AlAs, H in an interstitial position (H$_{\mathrm{i}}$), charge +1, Cs but nearly C3v symmetry, local vibrational mode: the 2nd highest of 6 by r2SCAN meta-GGA (remark: may lie within the host's longitudinal optical band) → squared amplitude of the normalised mass-weighted eigenvector on one Al atom at a distance of 1.82 Å from the defect H 0.30, normalised kinetic energy distribution (KED) weight of the Al atom contributing more to the mode out of 2 nearby 0.13, fraction of the mode's kinetic energy localized on the defect's H atom 0.12, modal KE fraction (nearby Al, lower value of 2) 0.09
amorphous SiO2 with 4.1 OH per nm², reaction O-H* + Hf(OtBu)4 → O-Hf(OtBu)3* + tBuOH (Hf(OtBu)4 = tetrakis(tert-butoxo)hafnium) at a full inhibitor layer of trimethoxy(propyl)silane (bound by Si(nPr)(OMe)3 + H* → SiC5H13O2* + CH4O; 2.8 per nm²), 1.45 nm² cell, gas at 10 Pa by transition-state theory on optB88-vdW//r2SCAN+rVV10 (remark: not checked against measurements; from a constrained structure, not a true saddle; one patch of a glass that a learned potential made; the slab has a lower form; with estimated vibrations) → Arrhenius parameter E$_{a}$ for the rate constant from the adsorbed state at 250 °C 4.77 eV, log10(k/s⁻¹) from the adsorbed state at 250 °C -37.3, log10 of the probability of reaction per gas-surface collision at 250 °C -47.1